First-principles data

At the RPBE//r2SCAN+rVV10 level, the etch step HCl(g) → Cl (on 1 Hf) + H (on 1 O), with the surface's Hf-F and Hf-F formed, and O-Hf and Hf-F parted (HCl splitting its H-Cl bond, starting over Hf and O) on fluorinated monoclinic HfO2(-111), with 18.3 F per nm² (1.31 nm² cell) (remark: not checked against measurements; the surface is metastable, as it has a lower form) shows a pre-reaction adsorption energy, negative for a bound state of 0.25 eV and an E(product) − E(separated reactants) of 1.49 eV.

At the HSE06-D3(BJ)//r2SCAN+rVV10 with a CCSD(T) cluster correction level, the reaction O-AlMeCl* + H2O → O-AlMe(OH)* + HCl (co-reactant's ligand exchange; following O-H* + AlMe2Cl → O-AlMeCl* + CH4; the grafted Al is bonded to one O and one OH of the surface) on (101)-oriented alpha-cristobalite SiO<sub>2</sub> with a silanol number of 4.9 OH/nm2 (all single silanols) (periodic cell with a 1.63 nm² cross section) (remark: not checked against measurements; includes a rearrangement of the surface) shows an adsorption energy prior to reaction (negative values indicate binding) of -1.06 eV.

According to HSE06-D3(BJ)//r2SCAN+rVV10, the reaction SiH2Cl2 → SiH2Cl* + Cl* (dissociative adsorption) on bare α-Al2O3(0001) (periodic cell with a 1.37 nm² cross section) (remark: not checked against measurements) has an adsorption energy prior to reaction (negative values indicate binding) of -1.09 eV, an energy of reaction from isolated reactants to product of -2.02 eV and a reaction energy referenced to the separated reactants, for the most favourable site found of -2.58 eV.

According to r2SCAN+rVV10, the reaction H2 → H* + H* (dissociative adsorption) on bare Pd(111) surface (1.05 nm² slab cell) (remark: not checked against measurements; r2SCAN+rVV10's magnetism here may be an artefact) has an adsorption energy prior to reaction, negative for binding of -0.36 eV, an energy of the product relative to the separated reactants of -1.22 eV and an energy of the product at the best site found, relative to the separated reactants of -1.27 eV.

According to r2SCAN+rVV10, the reaction SiMe3(NMe2) → SiMe3* + NMe2* (dissociative adsorption) on bare Re(0001) (1.05 nm² cell) (remark: not checked against measurements) has an adsorption energy prior to reaction, negative for binding of -1.45 eV and an energy of the product relative to the separated reactants of -2.11 eV.

At the RPBE//r2SCAN+rVV10 level, the ligand transfer F* + SiCl4 → Cl* + SiFCl3, which hands Cl to a top In atom (originally bonded to 6 F; already with 2 Cl in place of as many F) on InF<sub>3</sub>(01-12) (lateral cell area of 1.17 nm²) (remark: not checked against measurements) shows a pre-reaction adsorption energy, negative for a bound state of 0.65 eV.

At the HSE06-D3(BJ)//r2SCAN+rVV10 level, the etch step (*N)2(*NH)SiCl + Cl2(g) → (*N)(*NH)SiCl2 + *NCl (Cl2 breaking the Si-N back bond (to *N)) on β-Si<sub>3</sub>N<sub>4</sub>(0001) at a coverage of 6.0 Cl nm⁻² plus 6.0 NH nm⁻² (lateral cell area of 1.50 nm²) (remark: not checked against measurements) shows a pre-reaction adsorption energy, negative for a bound state of -0.20 eV and an E(product) − E(separated reactants) of 2.80 eV.

At the r2SCAN+rVV10 level, the reaction Si(SiH3)4(g) + H* → Si(SiH3)3* + SiH4(g) (exchange with a surface group; the two bonds swap partners) at a surface Ge atom next to Si on Si(001)-(2×1)-H surface (2.36 nm² slab cell) (remark: not checked against measurements) shows an adsorption energy prior to reaction, negative for binding of -0.50 eV and a net reaction energy including product desorption, from separated reactants to separated products of -0.65 eV.

At the RPBE//r2SCAN+rVV10 level, the reaction O-H* + Zr(MeCp)2Me(OMe) → O-Zr(MeCp)2Me* + MeOH (first ligand exchange) on hydroxylated monoclinic ZrO<sub>2</sub>(-111), with 4.5 bridging OH per nm² (periodic cell with a 1.33 nm² cross section) (remark: not checked against measurements; includes a rearrangement of the surface) shows an adsorption energy prior to reaction (negative values indicate binding) of 1.02 eV.

At the rev-vdW-DF2//r2SCAN+rVV10 level, the reaction O-GaEt2* + H2O → O-GaEt(OH)* + C2H6 (co-reactant's ligand exchange; following O-H* + GaEt3 → O-GaEt2* + C2H6; the grafted Ga is bonded to one O and one OH of the surface) on bixbyite In<sub>2</sub>O<sub>3</sub>(111) with a bridging hydroxyl coverage of 3.4 OH/nm² (1.78 nm² slab cell) (remark: not checked against measurements) shows an adsorption energy prior to reaction, negative for binding of -0.96 eV, a net reaction energy including product desorption, from separated reactants to separated products of -0.77 eV, an energy of the separated products relative to the separated reactants, at the best site found of -1.17 eV, a reaction energy from separated reactants to adsorbed products, before desorption of -1.01 eV and an energy required to desorb the gaseous product of 0.24 eV.

At the r2SCAN+rVV10 level, the ligand transfer F* + Hacac → acac* + HF, which hands acac to a top Ba atom (originally bonded to 7 F) on BaF<sub>2</sub>(111) (lateral cell area of 1.48 nm²) (remark: not checked against measurements) shows a pre-reaction adsorption energy, negative for a bound state of -0.85 eV, a reaction energy ΔE = E(separated products) − E(separated reactants) of 0.26 eV, a reaction energy from the separated reactants to the adsorbed products, before desorption of -0.54 eV and an E<sub>des</sub>(product) of 0.80 eV.

According to r2SCAN+rVV10, the etch step *TiBr3 + HBr(g) → *TiBr3-Br + H (on 1 O), where Br is shared with Ti (HBr splitting its H-Br bond; once the site has reacted with 3 HBr) on bare anatase TiO<sub>2</sub>(001) (lateral cell area of 1.28 nm²) (remark: not checked against measurements; the surface is metastable, as it has a lower form) has a pre-reaction adsorption energy, negative for a bound state of -0.61 eV.

At the HSE06-D3(BJ)//r2SCAN+rVV10 level, the etch step (*N)(*O)2Si(NH2) + HCl(g) → (*N)(*O)SiCl(NH2) + *OH (HCl breaking the Si-O back bond) on amorphous Si<sub>2</sub>N<sub>2</sub>O surface with 1.7 NH<sub>2</sub>/nm², 3.4 OH/nm² and 3.4 NH/nm² (cleavage of the 1.63 Å bond of the Si initially coordinated by O at 1.63 and 1.64 Å and N at 1.71 and 1.72 Å, cell area 1.18 nm²) (remark: not checked against measurements; a proton is already shared or passed in the adsorbed state; one patch of a glass that a learned potential made; one site of one small amorphous model; the surface is metastable, as it has a lower form) shows a pre-reaction adsorption energy (negative = favorable) of -0.84 eV.

According to HSE06-D3(BJ)//r2SCAN+rVV10 with a ωB97M-V cluster correction, the etch step (*Ge)(*GeH)2GeH + I(g) → (*Ge)(*GeH)2Ge• + HI(g) (I• taking H) on Ge(110) with a single hydrogen atom chemisorbed on each first-layer germanium atom (periodic slab with a lateral area of 1.36 nm²) (remark: not checked against measurements; without the halogen atom's spin-orbit coupling) has a pre-reaction adsorption energy (negative = favorable) of -0.42 eV and a reaction energy ΔE<sub>r</sub> (free reactants → free products) of -0.12 eV.

At the RPBE//r2SCAN+rVV10 level, the reaction H(g) + F* → HF(g) (abstraction by a radical) at a surface Si atom at a step's edge on otherwise hydrogen-covered (000-1) face of 4H-SiC with bilayer steps (neighbouring Si site occupied by H, cell area 2.62 nm²) (remark: not checked against measurements) shows an adsorption energy prior to reaction, negative for binding of 0.08 eV, a reaction energy from separated reactants to adsorbed products, before desorption of 0.10 eV and an energy required to desorb the gaseous product of 0.22 eV.

At the ωB97M-V//r2SCAN+rVV10 level, the reaction GeH4(g) → GeH3* + H* (dissociative adsorption; GeH3 goes to the Ga atom and H to the Sb atom) at two bonded surface atoms (bare Ga and bare Sb) on clean GaSb(110) (1.58 nm² cell) (remark: not checked against measurements) shows an adsorption energy prior to reaction, negative for binding of -0.38 eV, an energy of the product relative to the separated reactants of -0.09 eV and an energy of the product at the best site found, relative to the separated reactants of -0.71 eV.